DFT results

Task: estimate the r2SCAN result for a Ga atom (bonded to 4 O; 3.32 Å from the defect) at interstitial H (charge -1; as H on metal; nearest metals In at 1.8 Å, Zn at 2.7 Å, In at 2.9 Å, In at 3.3 Å and Ga at 3.3 Å) in amorphous In-Ga-Zn oxide (In:Ga:Zn = 10:1:1) (remark: not checked against measurements; a learned potential made the glass; the structure isn't a minimum in HSE06; usually not the lowest form at this charge; without the cell's charged background, about 0.2 eV higher per unit of positive charge; with the core hole its sign may differ).
Answer: initial-state Ga 1s binding-energy shift (relative to its element's mean in the defect-free film) 0.11 eV and initial-state Ga 1s binding-energy shift (relative to the same atom without the defect) -0.28 eV

Task: estimate the r2SCAN result for a Ga atom (bonded to 5 O; 3.69 Å from the defect) at an O vacancy (charge +2; the missing O was bonded to 2 In and 1 Ga; nearest metals Ga at 2.0 Å, In at 2.3 Å, In at 2.6 Å, Ga at 2.9 Å and Ga at 3.7 Å) in amorphous InGaO_x (In/Ga = 2/1) (remark: such values missed their lab check; a learned potential made the glass).
Answer: quadrupole coupling C_Q of ⁷¹Ga -8.0 MHz and field-gradient asymmetry η 0.20

Task: estimate the optB86b-vdW on r2SCAN geometries result for Ca on Cu's site in Cu (Fm-3m) (remark: not checked against measurements).
Answer: solution energy (against bulk Ca) 1.02 eV

Q: What does r2SCAN give for H_i near the interfaces of the Hf0.5Zr0.5O2/SiO2/Si(001) stack (defect 0.7 Å deep in amorphous SiO2 from its interface (no. 1) with the top surface of (001)-oriented Si, bonding to 2 Si at net charge +1 and 1 Si at -1) (remark: one site in one model; a metastable level in HSE06; its rebonding leaves an atom further out short of a bond; not converged with the cell's size; its depth differs with its charge; the same calculation in HSE06 missed its lab check)?
A: The transition level above valence band of Si (0/-1) is 0.39 eV.

Task: estimate the transition-state theory on HSE06-D3(BJ)//r2SCAN+rVV10 result for the reaction O-SiH3* + HCOOH → O-SiH2(O2CH)* + H2 (co-reactant's ligand exchange; following O-H* + SiH3(NiPr2) → O-SiH3* + HNiPr2; the grafted Si is bonded to one O of the surface) on hydroxylated α-cristobalite SiO2(101) (single silanols, 4.9 OH/nm²) (calculated in a cell of 1.63 square nanometers) (remark: r2SCAN+rVV10 missed its lab check on barriers).
Answer: log10 of the rate of crossing the barrier in s⁻¹ (from the gas at 1 Torr, per free site, 100 °C) -7.6, log10 of the rate of crossing the barrier in s⁻¹ (from the gas at 1 Torr, per free site, 200 °C) -6.0, log10 of the rate of crossing the barrier in s⁻¹ (from the gas at 1 Torr, per free site, 300 °C) -4.9, log10 of the rate of crossing the barrier in s⁻¹ (from the gas at 1 Torr, per free site, 400 °C) -4.2, log10 of the rate constant of crossing the barrier in s⁻¹ (from the adsorbed state, 100 °C) -5.7 and log10 of the rate constant of crossing the barrier in s⁻¹ (from the adsorbed state, 200 °C) -2.1

Task: estimate the r2SCAN on r2SCAN+rVV10 geometries result for a Ti atom (bonded to 4 Cl, and to 2 O of the surface) of intact adsorbed TiCl4 on pristine am-Al2O3 surface (surface coverage 0.90 nm⁻²) (remark: one small patch, and a learned potential made the glass; at best metastable, as a reacted form is lower; less sure, as electrons probably drifted into a level that the hole pulls down).
Answer: Bader charge of Ti (with the core hole, counting its charge) 1.83 e and adsorbate's gain of Bader electrons with the core hole (which overstates the charge transfer) 0.51

Q: What does ωB97M-V//ωB97X-D3(BJ) (ωB97X-V for some structures) give for the post-reaction complex of the ligand exchange RuF5 + Al(C2H5)3 → Ru(C2H5)F4 + Al(C2H5)2F in the gas phase (2S + 1 = 4) (remark: not checked against measurements)?
A: The enthalpy at 298 K relative to the separated reactants is -539.8 kJ/mol.

Task: estimate the harmonic transition-state theory on optB88-vdW//rev-vdW-DF2 result for the reaction MoF5* + H* → MoF4* + HF* on Mo/Si-terminated tetragonal MoSi2(110) (remark: the same calculation in rev-vdW-DF2 missed its lab check on barriers).
Answer: log10 of the forward rate constant in s⁻¹ (200 °C, per site at unit coverages) -3.6, log10 of the forward rate constant in s⁻¹ (300 °C, per site at unit coverages) -0.8, log10 of the forward rate constant in s⁻¹ (400 °C, per site at unit coverages) 1.2 and log10 of the backward rate constant in s⁻¹ (300 °C, per site at unit coverages) 2.2